First-principles data

* ordered Mg0.5Cd0.5ZnSiO4 (C2): MACE-MPA-0+D3(BJ) (machine-learned potential) (remark: doubtful: it relaxed to a cell whose proportions differ from the given one's by over 8%) bulk modulus 85 GPa
* ordered MgGe0.5Si0.5N2 (Pc): MACE-MPA-0 (machine-learned potential) bulk modulus 156 GPa
* SrCa2Hg3 (P-3m1): MACE-MPA-0 (machine-learned potential) bulk modulus 29 GPa
* In2SeS (P-3m1): PET-OMat-S+D3(BJ) (machine-learned potential) bulk modulus 32 GPa